compound  symmetry  functional  result
EuMgCdAs2  P3m1  r2SCAN  electric field gradient Vzz at Eu 0.22 ×10²¹ V/m²; EFG asymmetry (Eu) 0.00; modulus of the europium nuclear quadrupole coupling e²Qq/h 4.71 MHz; highest Eu NQR frequency 1.41 MHz; electric field gradient Vzz at Mg 0.16 ×10²¹ V/m²; EFG asymmetry (Mg) 0.00
Ba2In3Al4Sn  P-4m2  r2SCAN  electric field gradient Vzz at Ba 2.84 ×10²¹ V/m²; EFG asymmetry (Ba) 0.36; modulus of the barium nuclear quadrupole coupling e²Qq/h 16.2 MHz; highest Ba NQR frequency 8.27 MHz; electric field gradient Vzz at Sn -14.5 ×10²¹ V/m²; EFG asymmetry (Sn) 0.00
Ti2Ni9Ge  P4/mmm  r2SCAN  electric field gradient Vzz at Ti 0.41 ×10²¹ V/m²; EFG asymmetry (Ti) 0.00; modulus of the titanium nuclear quadrupole coupling e²Qq/h 2.46 MHz; highest Ti NQR frequency 0.526 MHz; electric field gradient Vzz at Ge 0.64 ×10²¹ V/m²; EFG asymmetry (Ge) 0.00
ordered Hf1.5Zr0.5Co  Fmm2  r2SCAN  electric field gradient Vzz at Zr 9.08 ×10²¹ V/m²; EFG asymmetry (Zr) 0.71; modulus of the zirconium nuclear quadrupole coupling e²Qq/h 38.6 MHz; highest Zr NQR frequency 10.7 MHz; electric field gradient Vzz at Co -2.18 ×10²¹ V/m²; EFG asymmetry (Co) 0.16